Simulation summary

| compound | symmetry | functional | result |
|---|---|---|---|
| rubidium cobalt sulfide Rb4Co2S5 | #2 | r2SCAN+rVV10 | nearest-neighbour Co–S distance 2.16 Å; nearest-neighbour Rb–S distance 3.14 Å |
| Ti2Ir2BiSb | Pm | DFT-r2SCAN | nearest-neighbour Ti–Ir distance 2.60 Å; nearest-neighbour Ir–Sb distance 2.64 Å; nearest-neighbour Ir–Bi distance 2.70 Å |
| lanthanum copper cobalt oxide La3Cu2CoO9 | #164 | r2SCAN+U | nearest-neighbour Co–O distance 1.89 Å; nearest-neighbour Cu–O distance 1.92 Å; nearest-neighbour La–O distance 2.71 Å |
| KEuPS4 | #11 | r2SCAN+rVV10 | nearest-neighbour P–S distance 2.03 Å; nearest-neighbour Eu–S distance 2.93 Å; nearest-neighbour K–S distance 3.24 Å |
| cesium rubidium magnesium bromide Cs2RbMg2Br7 | #139 | r2SCAN+rVV10 | nearest-neighbour Mg–Br distance 2.64 Å; nearest-neighbour Cs–Br distance 3.60 Å; nearest-neighbour Rb–Br distance 3.70 Å |
| cesium gallium plutonium chloride CsGaPu2Cl8 | #10 | r2SCAN+rVV10 | nearest-neighbour Pu–Cl distance 2.84 Å; nearest-neighbour Ga–Cl distance 3.17 Å; nearest-neighbour Cs–Cl distance 3.29 Å |
| Sr2MgGa3 | Fmmm | DFT-r2SCAN | Ga–Ga nearest-neighbor distance 2.59 Å; nearest-neighbour Mg–Ga distance 2.75 Å; nearest-neighbour Sr–Ga distance 3.36 Å; nearest-neighbour Sr–Mg distance 3.41 Å |
| barium ruthenium silicide BaRu4Si4 | #86 | DFT-r2SCAN | nearest-neighbour Ru–Si distance 2.31 Å; nearest-neighbour Ba–Ru distance 3.28 Å |
| Ru2SbTe3 | #6 | DFT-r2SCAN | nearest-neighbour Ru–Sb distance 2.62 Å; nearest-neighbour Ru–Te distance 2.62 Å |
| titanium tin antimonide Ti4SnSb | #107 | DFT-r2SCAN | Ti–Ti nearest-neighbor distance 2.77 Å; nearest-neighbour Ti–Sb distance 2.79 Å; nearest-neighbour Ti–Sn distance 2.79 Å |
| Ti2AlSn intermetallic | #119 | DFT-r2SCAN | nearest-neighbour Ti–Al distance 2.80 Å; nearest-neighbour Ti–Sn distance 2.80 Å |
| Mg2CoIn | Cmcm | DFT-r2SCAN | nearest-neighbour Co–In distance 2.63 Å; nearest-neighbour Mg–Co distance 2.81 Å |
| Sr3SbI3 | #221 | r2SCAN+rVV10 | nearest-neighbour Sr–I distance 3.32 Å; nearest-neighbour Sr–Sb distance 3.32 Å |
| La11Ni4In9 | Cmmm | DFT-r2SCAN | nearest-neighbour La–Ni distance 2.85 Å; nearest-neighbour Ni–In distance 2.97 Å; nearest-neighbour La–In distance 3.31 Å |
| silver scandium chloride AgScCl4 | #12 | r2SCAN+rVV10 | nearest-neighbour Sc–Cl distance 2.45 Å; nearest-neighbour Ag–Cl distance 2.65 Å |
| strontium magnesium bromide SrMgBr4 | #10 | r2SCAN+rVV10 | nearest-neighbour Mg–Br distance 2.70 Å; nearest-neighbour Sr–Br distance 3.01 Å |
| copper ruthenium oxide Cu3Ru4O12 | #204 | r2SCAN+U | nearest-neighbour Cu–O distance 1.91 Å; nearest-neighbour Ru–O distance 1.96 Å |
| AuInS2 | P21 | r2SCAN+rVV10 | nearest-neighbour Au–S distance 2.29 Å; nearest-neighbour In–S distance 2.53 Å |
| Na2Pd(NO3)4 | #14 | DFT-r2SCAN | nearest-neighbour N–O distance 1.22 Å; nearest-neighbour Pd–O distance 2.01 Å; nearest-neighbour Na–O distance 2.37 Å |
| Y6C2Te3S | C2/m | DFT-r2SCAN | nearest-neighbour Y–C distance 2.57 Å; nearest-neighbour Y–S distance 2.78 Å; nearest-neighbour Y–Te distance 3.00 Å |
| Zr3TiBi4 intermetallic | #59 | r2SCAN+rVV10 | nearest-neighbour Ti–Bi distance 2.93 Å; nearest-neighbour Zr–Bi distance 2.98 Å |
| lead terbium copper selenide PbTbCuSe3 | #62 | DFT-r2SCAN | nearest-neighbour Cu–Se distance 2.42 Å; nearest-neighbour Tb–Se distance 2.85 Å; nearest-neighbour Pb–Se distance 3.13 Å |
| lanthanum bismuth oxide LaBiO4 | #15 | DFT-r2SCAN | nearest-neighbour Bi–O distance 2.03 Å; nearest-neighbour La–O distance 2.42 Å |
| double antiperovskite Na6OSI2 | - | DFT-r2SCAN | nearest-neighbour Na–O distance 2.29 Å; nearest-neighbour Na–S distance 2.67 Å; nearest-neighbour Na–I distance 3.51 Å |
| Cs2RbInP2 | Ibam | r2SCAN+rVV10 | nearest-neighbour In–P distance 2.65 Å; nearest-neighbour Rb–P distance 3.35 Å; nearest-neighbour Cs–P distance 3.51 Å |
| yttrium indium carbide Y9In3C2 | #164 | DFT-r2SCAN | nearest-neighbour Y–C distance 2.37 Å; nearest-neighbour Y–In distance 3.47 Å |
| Ca2MnSbO6 | #2 | r2SCAN+U | nearest-neighbour Mn–O distance 1.93 Å; nearest-neighbour Sb–O distance 1.95 Å; nearest-neighbour Ca–O distance 2.33 Å |
| La2RhCu4Ga3 | P-4m2 | DFT-r2SCAN | nearest-neighbour Cu–Ga distance 2.44 Å; nearest-neighbour Rh–Cu distance 2.52 Å; nearest-neighbour La–Cu distance 3.16 Å |
| potassium copper oxide K3CuO2 | #92 | DFT-r2SCAN | nearest-neighbour Cu–O distance 1.79 Å; nearest-neighbour K–O distance 2.62 Å |
| C15H13N3O3 | P-1 | r2SCAN+rVV10 | nearest-neighbour C–H distance 1.08 Å; nearest-neighbour O–N distance 1.23 Å; N–N nearest-neighbor distance 1.33 Å; nearest-neighbour C–N distance 1.35 Å; nearest-neighbour C–O distance 1.36 Å; C–C nearest-neighbor distance 1.38 Å |
| TiBO3 | #15 | r2SCAN+U | nearest-neighbour B–O distance 1.37 Å; nearest-neighbour Ti–O distance 2.05 Å |
| KBaCrS4 | P21/m | r2SCAN+rVV10 | nearest-neighbour Cr–S distance 2.10 Å; nearest-neighbour Ba–S distance 3.12 Å; nearest-neighbour K–S distance 3.27 Å |